Simulation summary

Within PBEsol on HSE06 geometries, Sn_In-V_In in bixbyite indium oxide [Ia3̄, no. 206] (charge -1, spin 1/2, on the In site with 6 O at a mean 2.18 Å and the In site with 6 O at a mean 2.19 Å, about C1 symmetry, nucleus: In with 6 O at 2.16 to 2.20 Å, 2.2 Å from the atom with the most spin) (remark: this charge is never the stable one; the isotropic part lacks core polarization) is found to have an isotropic part of the ¹¹⁵In hyperfine interaction of -147 MHz and a b(¹¹⁵In) (A∥ = a + 2b) of -0.77 MHz.

N_O-Si_Ga in IGZO [P2/m, no. 10] (Ga and Zn ordered in rows, charge +1, spin 1/2, on the O site with 2 Ga and 2 Zn at a mean 2.03 Å, about C1 symmetry, nucleus: In with 6 O at 2.13 to 2.28 Å, 3.26 Å from the atom with the most spin) was studied in PBEsol on HSE06 geometries (remark: the isotropic part lacks core polarization), where its isotropic part of the ¹¹⁵In hyperfine interaction equals -8.54 MHz and its b(¹¹⁵In) (A∥ = a + 2b) equals -0.02 MHz.